Computed values

When trigonal Ru₇Rh₃ (P3m1) is calculated with MACE-MPA-0 (machine-learned potential), the enthalpy of formation is 0.00 eV per atom. When orthorhombic Mg₂CrMoO₈ (Amm2) is calculated with WC (remark: doubtful: it includes the strain energy of another functional's geometry), the enthalpy of formation is -2.25 eV per atom. When Fe3Pt2Pd3Ni4 (P2/m) is calculated with DFT-PBEsol, the enthalpy of formation is -0.10 eV per atom. When high-pressure rhombohedral KO₃Cl is calculated with DFT-r2SCAN, the enthalpy of formation is -0.83 eV per atom. In the lab, KO3Cl (P21/m) shows a formation enthalpy of -397.73 kJ/mol (298.15 K).